DFT results

HSE06 run on TaNbS5 in C2 (remark: doubtful: it includes the strain energy of another functional's geometry) finished: Ta2S5–Nb2S5 mixing energy (C2/c endmembers as reference) = 1.314 meV atom⁻¹